Computed values

| compound | case | functional | remark | log10 of the rate constant in cm³ molecule⁻¹ s⁻¹ (100 °C, high-pressure limit) | log10 of the rate constant in cm³ molecule⁻¹ s⁻¹ (200 °C, high-pressure limit) | log10 of the rate constant in cm³ molecule⁻¹ s⁻¹ (300 °C, high-pressure limit) | log10 of the rate constant in cm³ molecule⁻¹ s⁻¹ (400 °C, high-pressure limit) |
|---|---|---|---|---|---|---|---|
| protolysis of Al(CH3CH(CH3)O)(CH3)2 by CH3SH in the gas phase, giving Al(CH3S)(CH3)2 and CH3CH(CH3)OH | - | transition-state theory with Eckart tunneling on PW6B95-D3(BJ)//ωB97X-D3(BJ) | the same calculation in ωB97M-V missed its lab check on rates; overstated, as the saddle lies below the reactants | -13.8 | -13.5 | -13.8 | -13.9 |
| gas-phase protolysis Rh(EtCp)(cod) + N2H4 → Rh(NH2NH)(cod) + EtCpH | EtCpH: 1-ethylcyclopentadiene, cod: 1,5-cyclooctadiene | transition-state theory with Eckart tunneling on ωB97M-V//ωB97X-D3(BJ) | this method missed its lab check on rates | -34.2 | -30.1 | -27.4 | -25.4 |
| gas-phase ligand-exchange reaction Pt(acac)2 + SiH2Cl2 → PtH(acac) + SiHCl2OC(CH3)(CHC(CH3)(O)) | acac: acetylacetonate | transition-state theory with Eckart tunneling on PBE0-D3(BJ)//ωB97X-D3(BJ) | not checked against measurements | -28.8 | -25.8 | -23.9 | -22.5 |
| gas-phase abstraction Mo((CH3)3CN)2Cl2 + SiCl3 → Mo((CH3)3CN)2Cl + SiCl4 | - | transition-state theory with Eckart tunneling on r2SCAN-D4//ωB97X-D3(BJ) | not checked against measurements; overstated, as the saddle lies below the reactants | -16.7 | -16.6 | -16.4 | -16.3 |
| gas-phase protolysis Ir(acac)3 + CH3OH → Ir(CH3O)(acac)2 + Hacac | Hacac: acetylacetone (enol), acac: acetylacetonate | transition-state theory with Eckart tunneling on PBE0-D3(BJ)//ωB97X-D3(BJ) | the same calculation in ωB97M-V missed its lab check on rates; in ωB97M-V at 300 °C it's limited by the products' separation, so only an upper bound | -30.3 | -25.3 | -22.4 | -21.0 |
| gas-phase ligand exchange Rh(MeCp)(chd) + AlCl3 → Rh(chd)Cl + Al(MeCp)Cl2 | chd: 1,3-cyclohexadiene | transition-state theory with Eckart tunneling on r2SCAN-D4//ωB97X-D3(BJ) | not checked against measurements; in ωB97M-V at 300 °C it's limited by the products' separation, so only an upper bound; one step's saddle wasn't found in DFT; overstated, as the saddle lies below the reactants | -26.8 | -22.9 | -20.4 | -18.6 |
| gas-phase abstraction Sc(acac)3 + H → Sc(CH3C(O)CHC(CH2)O)(acac)2 + H2 | acac: acetylacetonate | transition-state theory with Eckart tunneling on ωB97M-V//ωB97X-D3(BJ) | not checked against measurements | -14.2 | -13.4 | -12.8 | -12.4 |
| gas-phase oxidative addition Rh(hfac)(CO)2 + SiH2Cl2 → RhH(SiHCl2)(hfac)(CO)2 | hfac: hexafluoroacetylacetonate | transition-state theory with Eckart tunneling on r2SCAN-D4//ωB97X-D3(BJ) | the same calculation in ωB97M-V missed its lab check on rates; may be far slower at low pressure | -20.9 | -19.8 | -19.0 | -18.4 |
| the gas-phase ligand exchange SiBr4 + Ga(CH3)3 → SiBr3CH3 + Ga(CH3)2Br | - | transition-state theory with Eckart tunneling on PBE0-D3(BJ)//ωB97X-D3(BJ) | not checked against measurements | -29.2 | -26.2 | -24.2 | -22.8 |
| gas-phase reaction SiH3N(CH3)2 + CH3CH2OH → SiH3OCH2CH3 + HN(CH3)2 | - | transition-state theory with Eckart tunneling on PW6B95-D3(BJ)//ωB97X-D3(BJ) | the same calculation in ωB97M-V missed its lab check on rates | -23.2 | -21.6 | -20.6 | -19.8 |
| gas-phase protolysis MoH2(EtCp)2 + HI → MoH(EtCp)2I + H2 | - | transition-state theory with Eckart tunneling on ωB97M-V//ωB97X-D3(BJ) | this method missed its lab check on rates | -23.8 | -21.6 | -20.2 | -19.1 |
| gas-phase reaction SiBr3NH2 + NH3 → SiBr2(NH2)2 + HBr | - | transition-state theory with Eckart tunneling on CCSD(T)//ωB97X-D3(BJ) | the same calculation in ωB97M-V missed its lab check on rates; its basis overbinds saddles with such heavy atoms, so the barrier is probably too low | -17.7 | -17.0 | -16.5 | -16.1 |